First-principles data

Within DFT (LDA), neutral C in an interstitial position (C_i) in PtBe12 (I4/mmm) (calculated in a cell of 52 atoms) is found to have an electronic density of states near the Fermi level (within about 0.4 eV) of 0.160 states/eV per atom.

ordered Ga0.5Al0.5BN2 (Cm) was studied in PBE0@PBE, where its calculated bandgap energy equals 6.07 eV.

Within DFT-PBE, the (100) surface of CaCo2As2 (I4/mmm) (6.0 Å film) is found to have a magnetic moment of 0.00 Bohr magnetons per atom.

A (110) surface slab of TaC (t ≈ 8 Å, outermost Ta atoms replaced with Zr) was studied in DFT-PBEsol, where its electronic density of states near the Fermi level (within about 0.2 eV) equals 0.257 states/eV per atom.

An ultrathin sheet of HfSSe (P3m1) (layer count 1) was studied in DFT-HSE06, where its calculated E_g^dir equals 2.421 eV.

Substitutional I on the Se site (ISe) (site 2 of 3) in a sheet of ordered W0.5Mo0.5S1.25Se0.75 (with 11.1% iodine) was studied in DFT (LDA), where its total spin magnetic moment of the cell equals 1 μ_B and its max. atomic spin moment m_s equals 0.501 μ_B.

Substitutional C on the N site (CN) (4-fold site) in BaSiN2 (P2_1/c) (1 in every 16 substituted) was studied in DFT-PBE, where its total spin magnetic moment of the cell equals 0.999 μ_B and its max. atomic spin moment m_s equals 0.299 μ_B.

the (1 1 0) LiPN2 surface (I-42d) (9.7 Å thick layer) was studied in DFT-r2SCAN, where its ionisation energy equals 6.35 eV.